Calculated properties

| crystal | space group | method | result |
|---|---|---|---|
| PuUTl₂O₆ | Fm3̄m, no. 225 | r2SCAN | electron density of states mass 22 m_e; effective density of conduction states at 300 K 2.6e+21 per cm³; distance to the next conduction band of its spin 0.02 eV; distance to the conduction bottom of the other spin 0.00 eV; hole mass 3.3 m_e; hole density of states mass 4.0 m_e |
| TeO₂ | Fdd2, no. 43 | r2SCAN | electron density of states mass 0.69 m_e; effective density of conduction states at 300 K 1.4e+19 per cm³; distance to the next conduction band 0.76 eV; hole mass 2.2 m_e; hole density of states mass 5.7 m_e; effective density of valence states at 300 K 3.4e+20 per cm³ |
| Tb₅C₂Br₉ | P2₁/c, no. 14 | r2SCAN+rVV10 | electron density of states mass 6.9 m_e; effective density of conduction states at 300 K 4.5e+20 per cm³; distance to the next conduction band 0.00 eV; hole mass 13 m_e; hole density of states mass 6.6 m_e; effective density of valence states at 300 K 4.3e+20 per cm³ |
| C₈H₂₀AgBiI₅N | P1̄, no. 2 | r2SCAN+rVV10 | electron density of states mass 4.8 m_e; effective density of conduction states at 300 K 2.6e+20 per cm³; distance to the next conduction band 0.00 eV; hole mass 3.7 m_e; hole density of states mass 4.0 m_e; effective density of valence states at 300 K 2e+20 per cm³ |
| PaAuNaTe₃ | P2₁/m, no. 11 | r2SCAN+rVV10 | electron density of states mass 0.96 m_e; effective density of conduction states at 300 K 2.4e+19 per cm³; distance to the next conduction band of its spin 0.01 eV; hole mass 27 m_e; hole density of states mass 14 m_e; effective density of valence states at 300 K 1.3e+21 per cm³ |
| PtRb₂I₄Cl₂ | C2/m, no. 12 | r2SCAN+rVV10 | electron density of states mass 0.93 m_e; effective density of conduction states at 300 K 2.2e+19 per cm³; distance to the next conduction band 0.96 eV; hole mass 0.82 m_e; hole density of states mass 1.3 m_e; effective density of valence states at 300 K 3.9e+19 per cm³ |
| K₅PPo | P4/mmm, no. 123 | r2SCAN+rVV10 | electron density of states mass 0.20 m_e; effective density of conduction states at 300 K 2.2e+18 per cm³; distance to the next conduction band 0.93 eV; hole mass 2.7 m_e; hole density of states mass 11 m_e; effective density of valence states at 300 K 9.5e+20 per cm³ |
| NaRb₅F₆ | C2/m, no. 12 | r2SCAN | electron density of states mass 0.50 m_e; effective density of conduction states at 300 K 8.8e+18 per cm³; distance to the next conduction band 2.18 eV; hole mass 6.6 m_e; hole density of states mass 25 m_e; effective density of valence states at 300 K 3.1e+21 per cm³ |
| Sn₂ZnK₂Se₆ | P4/ncc, no. 130 | r2SCAN+rVV10 | electron density of states mass 0.63 m_e; effective density of conduction states at 300 K 1.3e+19 per cm³; distance to the next conduction band 0.00 eV; hole mass 1.2 m_e; hole density of states mass 3.5 m_e; effective density of valence states at 300 K 1.6e+20 per cm³ |
| Mn₃O₆H | Cm, no. 8 | r2SCAN+U | electron density of states mass 5.7 m_e; effective density of conduction states at 300 K 3.4e+20 per cm³; distance to the next conduction band of its spin 0.20 eV; distance to the conduction bottom of the other spin 0.27 eV; hole mass 2.2 m_e; hole density of states mass 2.7 m_e |
| AlInMnS₄ | I4̄, no. 82 | r2SCAN | electron density of states mass 0.97 m_e; effective density of conduction states at 300 K 2.4e+19 per cm³; distance to the next conduction band of its spin 0.11 eV; hole mass 2.3 m_e; hole density of states mass 2.5 m_e; effective density of valence states at 300 K 1e+20 per cm³ |
| RbCaVS4 | P21/m | r2SCAN+rVV10 | electron density of states mass 2.2 m_e; effective density of conduction states at 300 K 8e+19 per cm³; distance to the next conduction band 0.24 eV; hole mass 1.2 m_e; hole density of states mass 3.5 m_e; effective density of valence states at 300 K 1.7e+20 per cm³ |
| IrZnLa₂O₆ | P2₁/c, no. 14 | r2SCAN | electron density of states mass 3.2 m_e; effective density of conduction states at 300 K 1.4e+20 per cm³; distance to the next conduction band of its spin 0.00 eV; distance to the conduction bottom of the other spin 2.11 eV; hole mass 4.6 m_e; hole density of states mass 4.1 m_e |
| C8H6N4O8 | P21/c | r2SCAN+rVV10 | electron density of states mass 16 m_e; effective density of conduction states at 300 K 1.7e+21 per cm³; distance to the next conduction band 0.00 eV; hole mass 8.2 m_e; hole density of states mass 11 m_e; effective density of valence states at 300 K 9.5e+20 per cm³ |
| W₂ZrO₈ | Pmn2₁, no. 31 | r2SCAN | electron density of states mass 0.90 m_e; effective density of conduction states at 300 K 2.1e+19 per cm³; distance to the next conduction band 0.32 eV; hole mass 4.2 m_e; hole density of states mass 6.7 m_e; effective density of valence states at 300 K 4.3e+20 per cm³ |
| Nd₂LiCsS₄ | Cmcm, no. 63 | r2SCAN+rVV10 | electron density of states mass 0.72 m_e; effective density of conduction states at 300 K 1.5e+19 per cm³; distance to the next conduction band 0.03 eV; hole mass 1.7 m_e; hole density of states mass 3.3 m_e; effective density of valence states at 300 K 1.5e+20 per cm³ |
| TlPb2Ta3O10 | P4/mmm | r2SCAN | electron density of states mass 0.89 m_e; effective density of conduction states at 300 K 2.1e+19 per cm³; distance to the next conduction band 0.20 eV; hole mass 0.72 m_e; hole density of states mass 1.3 m_e; effective density of valence states at 300 K 3.5e+19 per cm³ |
| SnCaBa₂S₄ | P2/m, no. 10 | r2SCAN+rVV10 | electron density of states mass 0.73 m_e; effective density of conduction states at 300 K 1.6e+19 per cm³; distance to the next conduction band 0.00 eV; hole mass 0.67 m_e; hole density of states mass 0.76 m_e; effective density of valence states at 300 K 1.7e+19 per cm³ |
| CoCl₂·6H₂O | C2/m, no. 12 | r2SCAN+U+rVV10 | electron density of states mass 29 m_e; effective density of conduction states at 300 K 3.9e+21 per cm³; distance to the next conduction band of its spin 1.02 eV; hole mass 22 m_e; hole density of states mass 11 m_e; effective density of valence states at 300 K 9.7e+20 per cm³ |
| C₅H₆OS | P2₁2₁2₁, no. 19 | r2SCAN+rVV10 | electron density of states mass 7.1 m_e; effective density of conduction states at 300 K 4.8e+20 per cm³; distance to the next conduction band 0.00 eV; hole mass 5.5 m_e; hole density of states mass 5.8 m_e; effective density of valence states at 300 K 3.5e+20 per cm³ |
| La₄PN₂Te₂ | C2/m, no. 12 | r2SCAN+rVV10 | electron density of states mass 9.2 m_e; effective density of conduction states at 300 K 7e+20 per cm³; distance to the next conduction band of its spin 0.70 eV; hole mass 2.4 m_e; hole density of states mass 4.2 m_e; effective density of valence states at 300 K 2.2e+20 per cm³ |
| Al₂MgTe₄ | I4̄, no. 82 | r2SCAN+rVV10 | electron density of states mass 1.3 m_e; effective density of conduction states at 300 K 3.8e+19 per cm³; distance to the next conduction band 0.03 eV; hole mass 0.99 m_e; hole density of states mass 4.9 m_e; effective density of valence states at 300 K 2.7e+20 per cm³ |
| CdBi₂O₆ | P321, no. 150 | r2SCAN | electron density of states mass 0.16 m_e; effective density of conduction states at 300 K 1.6e+18 per cm³; distance to the next conduction band 2.59 eV; hole mass 6.5 m_e; hole density of states mass 10 m_e; effective density of valence states at 300 K 7.9e+20 per cm³ |
| GaGeF₅ | Immm, no. 71 | r2SCAN | electron density of states mass 1.4 m_e; effective density of conduction states at 300 K 4.1e+19 per cm³; distance to the next conduction band 1.86 eV; hole mass 1.8 m_e; hole density of states mass 3.7 m_e; effective density of valence states at 300 K 1.8e+20 per cm³ |
| CuLi₃Te₂ | Ibam, no. 72 | r2SCAN | electron density of states mass 2.8 m_e; effective density of conduction states at 300 K 1.1e+20 per cm³; distance to the next conduction band 0.01 eV; hole mass 0.78 m_e; hole density of states mass 1.2 m_e; effective density of valence states at 300 K 3.2e+19 per cm³ |
| K₂H₂Se | C2/c, no. 15 | r2SCAN | electron density of states mass 3.2 m_e; effective density of conduction states at 300 K 1.5e+20 per cm³; distance to the next conduction band 0.17 eV; hole mass 8.7 m_e; hole density of states mass 14 m_e; effective density of valence states at 300 K 1.3e+21 per cm³ |
| CdP2 | P21/c | r2SCAN | electron density of states mass 0.30 m_e; effective density of conduction states at 300 K 4.2e+18 per cm³; distance to the next conduction band 0.47 eV; hole mass 0.44 m_e; hole density of states mass 1.2 m_e; effective density of valence states at 300 K 3.4e+19 per cm³ |
| SnSb₂F₈ | C2/m, no. 12 | r2SCAN+rVV10 | electron density of states mass 1.9 m_e; effective density of conduction states at 300 K 6.8e+19 per cm³; distance to the next conduction band 1.38 eV; hole mass 3.1 m_e; hole density of states mass 5.5 m_e; effective density of valence states at 300 K 3.2e+20 per cm³ |
| YNaP₄O₁₂ | P2₁/c, no. 14 | r2SCAN | electron density of states mass 0.57 m_e; effective density of conduction states at 300 K 1.1e+19 per cm³; distance to the next conduction band 0.39 eV; hole mass 8.0 m_e; hole density of states mass 9.7 m_e; effective density of valence states at 300 K 7.6e+20 per cm³ |
| CuZnO(AsO4) | Pnnm | r2SCAN | electron density of states mass 10 m_e; effective density of conduction states at 300 K 8.1e+20 per cm³; distance to the next conduction band 0.00 eV; hole mass 1.8 m_e; hole density of states mass 2.6 m_e; effective density of valence states at 300 K 1.1e+20 per cm³ |
| TiCr₃Mg₂S₈ | R3̄m, no. 166 | r2SCAN | electron density of states mass 3.7 m_e; effective density of conduction states at 300 K 1.8e+20 per cm³; distance to the next conduction band of its spin 0.00 eV; distance to the conduction bottom of the other spin 0.04 eV; hole mass 2.0 m_e; hole density of states mass 4.0 m_e |
| Bi3InSe6 | Cmc21 | r2SCAN+rVV10 | electron density of states mass 1.4 m_e; effective density of conduction states at 300 K 4.1e+19 per cm³; distance to the next conduction band 0.00 eV; hole mass 1.8 m_e; hole density of states mass 6.4 m_e; effective density of valence states at 300 K 4.1e+20 per cm³ |